bixbyite In2O3, vacancy–vacancy defect pair (v_O–v_O), net charge +2 e by DFT-r2SCAN (remark: such values missed their lab check, which had only other elements) → initial-state In 3d core-level binding energy shift relative to the pristine crystal for an atom 1.4 Å from the defect center 1.04 eV, initial-state ΔE_B(In 3d) w.r.t. perfect crystal (avg. of 2 atoms at r = 3.0 Å from defect center, lower-valued of 2 site types at this r) 0.98 eV, In 3d BE(defective) − BE(pristine), initial state only, 2-atom mean for the higher-valued of 2 kinds of site at 3.0 Å from the defect centre 1.08 eV, In 3d core-electron binding energy shift ΔCEBE referenced to defect-free bulk (initial-state model, mean of 2 atoms at a distance of 3.7 Å from the defect centre) 0.85 eV
InGaZnO4 (space group P2/m), Sn on In's site next to a vacancy of Zn, Ga and Zn ordered in rows, charge -1, on the In site with 6 O at 2.17 to 2.23 Å by DFT-r2SCAN (remark: such values missed their lab check, which had only other elements) → initial-state In 3d core-level binding energy shift relative to the pristine crystal for an atom 2.9 Å from the defect center -0.18 eV, initial-state Zn 2p core-level binding energy shift relative to the pristine crystal for an atom 2.9 Å from the defect center -0.43 eV, initial-state Ga 2p core-level binding energy shift relative to the pristine crystal for an atom 4.0 Å from the defect center -0.71 eV, initial-state Zn 2p core-level binding energy shift relative to the pristine crystal for an atom 4.6 Å from the defect center -0.63 eV, initial-state Ga 2p core-level binding energy shift relative to the pristine crystal for an atom 4.6 Å from the defect center -0.69 eV